a shorted capacitor of polar (Pca21) Hf0.5Zr0.5O2 (001) between Ti-ended TiN(111) electrodes, 8 cation planes thick, ordered alloy, rock-salt TiN strained to fit the film, abrupt single-domain model, polarization counted from cubic fluorite, polarized from bottom to top, with one added O atom between cation planes 2 and 3 from the bottom, one per 79 Å², neutral cell, planes counted from the interface that the polarization points away from | r2SCAN+rVV10 (remark: not checked against measurements; the film became distorted at an interface) | avg. cation Bader charge, cation plane no. 7: 2.55 e | avg. cation Bader charge, cation plane no. 8: 1.99 e